Simulation summary

HgGa2Se2, (010) film, film thickness ca. 9 Å, Miller–Bravais indices {11-20} in the underlying hexagonal lattice by HSE -> calculated direct band gap 1.498 eV
InTaO4 (space group C2/m) by HSE -> calculated direct band gap 5.744 eV
Au2BrI (space group P42cm) by rVV10 -> calculated direct band gap 1.264 eV
In2SeS (space group Pmn21), (110) face, 7.6-Å-thick slab by vdW-DF3-opt1 -> calculated direct band gap 0.832 eV
CaH2PbO2Br2 (space group Cm), (010) surface, 5.8 Å film by HSE -> calculated direct band gap 4.231 eV
Ga2PAs (space group R-3m), (11-20) face, 9.8-Å-thick slab by r2SCAN+rVV10 -> calculated direct band gap 1.048 eV; vs experiment: GaP0.5As0.5 (alloy, F-43m): smallest direct gap 2.04 eV (polycrystal, 1e+17 carriers per cm³, 300 K, electroreflectance)
ScCuSSe (space group C2/m), (001) face, 11.7-Å-thick slab by HSEsol -> calculated direct band gap 1.979 eV
CaCO3 (space group P-1), (001) face, 18.7-Å-thick slab by r2SCAN+rVV10 -> calculated direct band gap 5.315 eV